Calculated properties

Y<sub>2</sub>TeSe (space group R-3m), neutral vacant Te site, supercell of 28 atoms
functional: GGA-PBE
D(E) averaged from about 0.4 eV below to about 0.4 eV above E<sub>F</sub>: 0.483 states/eV per atom

W<sub>4</sub>GeSi<sub>7</sub> (space group Amm2), neutral vacant Si site (site 4 of 5), supercell of 24 atoms
functional: GGA-PBE
D(E) averaged from about 0.4 eV below to about 0.4 eV above E<sub>F</sub>: 0.343 states/eV per atom

Mo<sub>2</sub>SiGe<sub>3</sub> (space group Pmc2<sub>1</sub>), neutral vacant Si site, supercell of 24 atoms
functional: optB86b-vdW
D(E) averaged from about 0.4 eV below to about 0.4 eV above E<sub>F</sub>: 0.416 states/eV per atom

BaPd<sub>2</sub>P<sub>2</sub> (space group Fmmm)
functional: GGA-PBEsol
D(E) averaged from about 0.4 eV below to about 0.4 eV above E<sub>F</sub>: 0.390 states/eV per atom

ZrMoS<sub>4</sub> (space group P-6m2), Mo-site Bi, substitution level 1/4
functional: DFT-LDA
D(E) averaged from about 0.4 eV below to about 0.4 eV above E<sub>F</sub>: 0.394 states/eV per atom

MgGa<sub>3</sub> (space group P6<sub>3</sub>/mmc), Mg-site Al, substitution level 1/6
functional: SCAN
remark: doubtful
D(E) averaged from about 0.4 eV below to about 0.4 eV above E<sub>F</sub>: 0.414 states/eV per atom

TaMoCo3Ni3 (space group Amm2), V substituting for Ta, 1 in 4
functional: GGA-PBE
D(E) averaged from about 0.4 eV below to about 0.4 eV above E<sub>F</sub>: 0.814 states/eV per atom

Hf<sub>5</sub>Ga<sub>3</sub> (space group P6<sub>3</sub>/mcm)
functional: GGA-PBEsol
D(E) averaged from about 0.4 eV below to about 0.4 eV above E<sub>F</sub>: 0.716 states/eV per atom

W<sub>3</sub>MoSi<sub>8</sub> (space group P2/m), neutral vacant W site (site 1 of 2), supercell of 24 atoms
functional: GGA-PBEsol
D(E) averaged from about 0.4 eV below to about 0.4 eV above E<sub>F</sub>: 0.146 states/eV per atom

Co<sub>2</sub>MnWP<sub>2</sub> (space group Pmn2<sub>1</sub>)
functional: GGA-PBEsol
D(E) averaged from about 0.4 eV below to about 0.4 eV above E<sub>F</sub>: 0.747 states/eV per atom
degree of spin polarisation around E<sub>F</sub>: 2.57 %
largest atomic spin magnetic moment: 2.727 Bohr magnetons

PdSe<sub>2</sub> (space group Pa-3), Pd-site Co, substitution level 1/8
functional: GGA-PBE
D(E) averaged from about 0.4 eV below to about 0.4 eV above E<sub>F</sub>: 0.592 states/eV per atom

PdCoPt3Ni3 (space group P-4m2), Cu substituting for Pt (next to 4 Ni, 4 Pd and 4 Pt), 8.33% Cu
functional: PW91
D(E) averaged from about 0.4 eV below to about 0.4 eV above E<sub>F</sub>: 1.238 states/eV per atom
degree of spin polarisation around E<sub>F</sub>: -49.76 %
net spin magnetisation per cell: 20.93 Bohr magnetons
largest atomic spin magnetic moment: 1.913 Bohr magnetons